Calculations on Au5PdV2 (space group I4/mmm, No. 139) with r2SCAN meta-GGA yield a ΔE_f of -0.05 eV atom⁻¹.
Calculations on the point defect Ta_i^{×} in BSeTa (space group R-3m, No. 166) (calculated in a cell of 24 atoms) with r²SCAN+D3(BJ) yield a largest displacement of a host atom of 0.083 angstrom.
Calculations on a (010) slab of Ag2AsS3 (space group Imm2, No. 44) (film 17.1 angstroms in thickness) with r2SCAN meta-GGA (remark: doubtful) yield a surface formation energy of 0.26 J/m2.
With r2SCAN meta-GGA, we obtain for a (010) slab of N5Nb3Ti2 (space group C2/m, No. 12) (film 8.6 angstroms in thickness) a work function Φ of 2.75 eV.
With SevenNet-l3i5 (machine-learned potential), we obtain for a neutral O interstitial in TaC (space group P63/mmc) (36-atom cell, Ta-rich) an E_form of 0.80 eV.
With r²SCAN+D3(BJ), we obtain for a sheet of SrO4Cl2 (space group Ccce) (2 layers) a conduction-band effective mass of 0.71 m0.
With r2SCAN meta-GGA, we obtain for a (100) slab of Co2GaY2 (space group Cmmm, No. 65) (film 3.7 angstroms in thickness) (remark: doubtful) a surface formation energy of 1.37 J/m2.
With r2SCAN meta-GGA, we obtain for Br6PoRb2 (space group Fm-3m, No. 225) a conduction-band effective mass of 0.43 m0.
Calculations on the point defect Va_Sr^{×} in B2Ir2Sr (space group Fddd, No. 70) (30-atom simulation cell, with respect to the elemental phases) with HSE06 hybrid DFT (remark: doubtful: it includes the strain energy of another functional's geometry) yield an E_form of 3.58 eV.
With r²SCAN+D3(BJ), we obtain for a (110) slab of AsBiIn2 (space group I-42d, No. 122) (film 9.2 angstroms in thickness) an electron affinity of 3.93 eV.
Calculations on the point defect Hf_Ca in CaO4Ti2 (space group Cmcm, No. 63) (1 out of 6) with HSE12 (remark: doubtful: the cell isn't fully relaxed) yield a density of states within about 0.4 eV of the Fermi energy of 0.098 states/eV per atom.
Calculations on a (11-20) slab of Co2NiRu (space group R3m, No. 160) (film 5.1 angstroms in thickness) with DFT (PBEsol) yield a density of states within about 0.2 eV of the Fermi energy of 1.443 states/eV per atom, a spin polarisation in the vicinity of the Fermi level of -31.13 % and a highest spin moment of any atom of 1.903 Bohr magnetons.
Calculations on HgIr2La2Rh (space group C2/m, No. 12) with HSE06 hybrid DFT yield a computed energy gap of 0.00 eV.
With HSEsol, we obtain for the point defect Te_Ge (site 2 of 2) in GeS2 (space group Fdd2, No. 43) (1 out of 12) a computed maximum gap around the Fermi energy of 3.085 eV and a computed energy gap between occupied and unoccupied states of 3.085 eV. Measurements on undoped GeS2 (amorphous) find an optical gap of 3.07 eV.
With r²SCAN+SOC, we obtain for Zr2PdGa (space group P4/mmm) a density of states within about 0.2 eV of the Fermi energy of 0.670 states/eV per atom.
With HSE06 hybrid DFT, we obtain for a thin (110)-oriented layer of GaMnNi3 (≈8-Å-thick layer with the outermost Ni substituted by Pt, indices in the ordered crystal's lattice basis) (remark: doubtful: the cells may differ in a second way, such as a distortion that only some of them made, so their differences needn't come from the stated change) a density of states within about 0.2 eV of the Fermi energy of 0.288 states/eV per atom, a spin polarisation in the vicinity of the Fermi level of -6.30 % and a highest spin moment of any atom of 4.253 Bohr magnetons.
With DFT (PBEsol), we obtain for Al4PSb3 (space group P-43m, No. 215) a cell volume per atom of 26.8 Å^3/atom.
With HSE06 hybrid DFT, we obtain for a (100) slab of BiGa2Sn2 (space group P4/mbm, No. 127) (film 8.5 angstroms in thickness) (remark: doubtful: it includes the strain energy of another functional's geometry) a surface formation energy of 0.36 J/m2.
With r²SCAN+SOC, we obtain for the point defect Va_Nb^{×} in NbRu6Ta (space group I4/mmm, No. 139) (calculated in a cell of 32 atoms) a density of states within about 0.4 eV of the Fermi energy of 1.118 states/eV per atom.
Calculations on a (001) slab of AgHfTa (space group P4/nmm, No. 129) (film 9.6 angstroms in thickness) with r2SCAN meta-GGA yield a work function Φ of 4.16 eV.
Calculations on the point defect Va_Si^{×} (site 2 of 2) in C5Si2TiW2 (space group R3m, No. 160) (calculated in a cell of 40 atoms) with HSE12s yield a density of states within about 0.4 eV of the Fermi energy of 0.248 states/eV per atom.
With DFT (PBEsol), we obtain for As2Ca (space group P2_1/m, No. 11) a lowest zone-centre optic mode frequency (negative when imaginary) of 69.57 cm^-1.
Calculations on a (10-11) slab of Pt3Zn2 (space group R-3m, No. 166) (film 9.7 angstroms in thickness) with DFT (PBEsol) yield a surface formation energy of 1.88 J/m2.
With DFT (PBEsol), we obtain for a (010) slab of Ba2Li2S5Th (space group C2/m, No. 12) (film 8.4 angstroms in thickness) an electron affinity of 2.67 eV.
With HSE06 hybrid DFT, we obtain for a (11-20) slab of AuC2SiV4 (space group P-6m2, No. 187) (film 5.8 angstroms in thickness) (remark: doubtful: it includes the strain energy of another functional's geometry) a surface formation energy of 2.70 J/m2.
With vdW-DF-cx, we obtain for the point defect C_N in NO3Y3 (space group R-3m, No. 166) (1 out of 4) a total spin magnetic moment of the cell of 1 Bohr magnetons and a highest spin moment of any atom of 0.688 Bohr magnetons.
With DFT (PBEsol), we obtain for the point defect Li_Pb in BiFO2Pb (space group P2_1/m, No. 11) (1 out of 6) a computed maximum gap around the Fermi energy of 2.357 eV and a computed energy gap between occupied and unoccupied states of 0.000 eV.
Calculations on GeNiPd (space group P4/nmm, No. 129) with DFT (PBEsol) yield a density of states within about 0.4 eV of the Fermi energy of 0.223 states/eV per atom.
With PET-OMat-S (machine-learned potential), we obtain for Sc3MnC3 (space group Cmcm) a ΔE_f of -0.51 eV atom⁻¹.
With mBEEF, we obtain for a freestanding sheet of Se2Ti3 (space group I4/mmm, No. 139) (number of layers: 1) a work function Φ of 4.42 eV.
Calculations on Be substituting for Si in TaSi2 (space group P3212) (1 in 18) with r²SCAN+SOC yield a density of states within about 0.4 eV of the Fermi energy of 0.259 states/eV per atom.
Calculations on the point defect Mn_Ti in InTi2 (space group I4/mmm, No. 139) (1 out of 18) with DFT (PBEsol) yield a density of states within about 0.4 eV of the Fermi energy of 0.987 states/eV per atom.